First-principles data

VNb2CN2 [C2, #5]
functional: PET-MAD-S 1.6 (machine-learned potential)
modulus of rigidity (Hill average): 197.7 GPa
Young's modulus (Voigt–Reuss–Hill average): 478.1 GPa
νH: 0.209
longitudinal sound velocity vl (polycrystalline): 8.543 km/s
transverse acoustic velocity vT in polycrystalline form: 5.181 km/s
Debye temperature from elastic wave velocities: 780.9 K

silver copper mercury iodide (AgCuHgI4) [P222, #16], +2% biaxial strain in the (001) plane
functional: PBE
maximum first-shell bond length around silver: 2.863 angstrom
strain component in the direction normal to (001): -2.350 %

cobalt nickel silicide (CoNi3Si2) [Pmc21, #26], +3% shear strain between [100] and [010]
functional: r²SCAN
mean density of states in a window of roughly ±0.4 eV centred on EF: 0.494 states/eV per atom
E_strain: 2.848 meV per atom
τ_shear: 2.805 GPa

C (carbon) [Ia-3, #206]
functional: r²SCAN
modulus of rigidity (Hill average): 535.2 GPa
Young's modulus (Voigt–Reuss–Hill average): 1110 GPa
energy relative to the P63/mmc phase: 717.9 meV per atom
νH: 0.037
theoretical Vickers hardness (Hv, empirical model): 80.82 GPa
measured: C (diamond, Fd-3m): shear modulus = 536 GPa (treated as isotropic solid), Young's modulus = 1140 GPa, Poisson's ratio = 0.07 (298 K), Knoop hardness = 8000 kgf/mm², or 78.45 GPa (natural)